DFT results

- PuBaS3 (Pnma): r2SCAN+rVV10 valence band effective density of states N_v at room temperature 3.3e+19 per cm³, splitting between the top valence band and the next same-spin band 0.00 eV, energy separation between the spin-up and spin-down valence-band maxima 0.64 eV
- NaMn2AsO6 (R3): r2SCAN+U valence band effective density of states N_v at room temperature 1.3e+20 per cm³, splitting between the top valence band and the next same-spin band 0.35 eV, energy separation between the spin-up and spin-down valence-band maxima 1.70 eV
- RuZnKCl6 (P312): r2SCAN+rVV10 valence band effective density of states N_v at room temperature 4.5e+20 per cm³, splitting between the top valence band and the next same-spin band 0.00 eV, energy separation between the spin-up and spin-down valence-band maxima 0.34 eV
- WCrBaO6 (C2): r2SCAN+U valence band effective density of states N_v at room temperature 5.6e+20 per cm³, splitting between the top valence band and the next same-spin band 0.20 eV, energy separation between the spin-up and spin-down valence-band maxima 0.78 eV